First-principles data

ordered NaBr<sub>0.4</sub>Cl<sub>0.6</sub> (R-3m)
functional: r2SCAN
formation energy: -2.0 eV/atom

RbClO<sub>3</sub> (R3m)
functional: HSE06
computed band gap: 7.2 eV